Calculated properties

1. first intermediate in the aqueous cleavage of the B-O bond of B(OH)2-OSi(OH)3 (a cluster model of borosilicate glass) by HF with acetic acid, 3 further explicit waters, etchant at 1 mol/L, its parts already together, associative path; at this point: adduct: ωB97M-V/SMD//B3LYP-D4 Wiberg bond index of the B–O bond to the leaving group 0.79, intrinsic atomic orbital (IAO) charge on the B center 0.93 e, q_IAO(leaving O) -0.90 e, B–F Wiberg index for the newly created bond 0.61